Simulation summary

Crystal	Theory	Minimum atom–atom distance between film and substrate [Å]	Dipole potential step across the interface [eV]
P-62m Pd2Si(10-10) on P4mm BaTiO3(110)	r²SCAN+rVV10	1.67	1.08
trigonal La₂O₃(0001) covered by tetragonal Ti₅Si₄(100)	r²SCAN+rVV10	1.86	1.14
ReO3-type ScF₃(110) covered by monoclinic TaS₃(10-2)	r²SCAN+rVV10	2.24	-1.08
hexagonal CaAgAs(10-10) covered by fcc Co(111)	r²SCAN+rVV10	2.44	1.59